Simulation summary

| Formula | Space group | Theory | Net moment [μB per atom] |
|---|---|---|---|
| orthorhombic Sc2TeS2 | Fddd | r²SCAN | 0.00 |